{"compound": "elementary step H2O(ad) → OH(ad) + H(ad) on acac-modified Mo(110) (ligand density 2.3 nm⁻²)", "system": "1.75 nm² cell, acac: acetylacetonate", "method": "RPBE//rev-vdW-DF2", "remark": "the layer rearranges into a lower form than its reference; the layer has a lower arrangement that the search missed; the barrier may be too high, as the path starts above the reactants' lowest state", "reverse barrier referenced to the products adsorbed separately [eV]": 1.67}
{"compound": "the reaction CH3CH2I* → C2H5* + I* on Ir(111) precovered with 7.8 Cl per nm²", "system": "1.03 nm² cell", "method": "rev-vdW-DF2", "remark": "this method missed its lab check on clean surfaces' barriers; the layer rearranges into a higher form than its reference, and a lower one may exist; the barrier may be too high, as the path starts above the reactants' lowest state; the search may have missed a lower arrangement of the layer; a lower path, on which other bonds change too, may exist", "reverse barrier referenced to the products adsorbed separately [eV]": 1.83}